Simulation summary

formula & symmetry & case & functional & remark & result \\
\hline
vanadium nitride & P6̄m2, no. 187 & vacancy-mediated migration of manganese, V-site substitutional–vacancy pair, vacancy also on the V site & optB86b-vdW on r2SCAN geometries & - & local magnetic moment on Mn in the most stable configuration 1.82 Bohr magnetons \\
ruthenium & P6₃/mmc, no. 194 & Mn_Ru-O_i pair, 96-site cell, 1.80 Å separation, no common host neighbours, O with 3 Ru neighbours & DFT (r2SCAN) & the functionals find different magnetic states & atomic magnetic moment of manganese 2.78 Bohr magnetons; atomic magnetic moment of oxygen 0.02 Bohr magnetons \\
GaAs & F-43m & Mn on Ga's site at the antiphase boundary on (110), after sliding sideways from the ideal structure, charge -1 & r2SCAN (VASP) & - & magnetic moment of the manganese atom on the lattice site closest to the fault 4.15 Bohr magnetons; magnetic moment of Mn far from the fault 4.21 Bohr magnetons \\
Mo & Im-3m & Mn-H pair (Mn on Mo's site and interstitial H), 108-site supercell, 3.62 Å apart, sharing 1 host neighbour, H beside 4 Mo & DFT (r2SCAN) & the functionals find different magnetic states; this functional magnetizes the host in some of these cells, perhaps spuriously & atomic magnetic moment of manganese 3.46 Bohr magnetons; atomic magnetic moment of hydrogen 0.00 Bohr magnetons \\